Calculated properties

4H-SiC [P6_3mc], H incorporated on the C sublattice (HC), 4H polytype, quasi-cubic (k) C site, charge -1, H relaxed off the site by r2SCAN => distance from H to Si (the nearest Si among the neighbors of H and of its starting site) 1.54 Å, distance from H to Si (the 2nd nearest Si among the neighbors of H and of its starting site) 1.67 Å, distance from H to Si (the 3rd nearest Si among the neighbors of H and of its starting site) 2.36 Å, distance from H to C (the nearest C among the neighbors of H and of its starting site) 2.45 Å, distance from H to Si (the 4th nearest Si among the neighbors of H and of its starting site) 2.53 Å